At the r2SCAN+U level, monoclinic Ca2TiMoO6 (P21/c) shows a hole effective mass m$_{h}$* at 6° to the [10$\bar{1}$] axis of 4.7 m₀, a hole effective mass along [010] of 5.0 m₀ and an effective mass of holes at 26° to the bc-plane normal of 9.1 m₀.

At the r2SCAN meta-GGA level, Tl2Fe3S4 (Ibam) shows a hole effective mass along [010] of 3.7 m₀, a hole effective mass along c of 6.5 m₀ and a m*$_{h}$,a of 12 m₀.

At the r2SCAN+rVV10 level, BaIn$_{2}$Se$_{4}$ (Fddd, No. 70) shows a hole effective mass along c of 1.0 m₀, a m*$_{h}$,a of 1.1 m₀ and a hole effective mass along [010] of 2.9 m₀.

At the r2SCAN+U level, SrFe$_{2}$(SO$_{3}$)$_{4}$ (P2/m, No. 10) shows a hole effective mass m$_{h}$* at 6° to the [10$\bar{1}$] axis of 3.0 m₀, a hole effective mass m$_{h}$* at 5° to the [101] axis of 6.6 m₀ and a hole effective mass along [010] of 17 m₀.